Simulation summary

RPA@r²SCAN run on AgIrS₂ (space group R-3m, no. 166) finished: formation energy = -0.3 eV atom⁻¹